Simulation summary

Task: estimate the DFT (PBEsol) result for a (1 0 0)-oriented surface of Ga4AlAs5 [Imm2] (slab thickness = 8.1 Å).
Answer: γ_surf 0.72 J/m²

Task: estimate the DFT (r2SCAN) result for a (11-20)-oriented surface of Au3Ag [P-6m2] (slab thickness = 4.3 Å).
Answer: γ_surf 1.07 J/m²

Task: estimate the PBEsol+D3(BJ) result for a (1 0 0)-oriented surface of Ca6Mg5Al [Immm] (slab thickness = 8.2 Å) (remark: doubtful: it includes the strain energy of another functional's geometry).
Answer: γ_surf 0.85 J/m²

Task: estimate the HISS result for a (0 0 1)-oriented surface of Mn3Si [Pmmn] (slab thickness = 4.2 Å) (remark: doubtful: it includes the strain energy of another functional's geometry).
Answer: γ_surf 0.82 J/m²

Q: What does PET-OMat-S (machine-learned potential) give for a (1 0 1)-oriented surface of NaFeP [P4/nmm] (slab thickness = 16.4 Å)?
A: The γ_surf is 1.05 J/m².

Task: estimate the DFT (PBEsol) result for the (10-10) surface of LaVN2 [P3121] (16.0 Å film).
Answer: γ_surf 1.61 J/m²

Task: estimate the r2SCAN+SOC result for a (1 1 0)-oriented surface of YScAgCu [P4mm] (slab thickness = 4.8 Å) (remark: doubtful: it includes the strain energy of another functional's geometry).
Answer: γ_surf 1.15 J/m²

Task: estimate the DFT-LDA result for a (0 0 1)-oriented surface of K2IrBr6 [C2/m] (slab thickness = 11.9 Å) (remark: doubtful: it includes the strain energy of another functional's geometry).
Answer: γ_surf 0.19 J/m²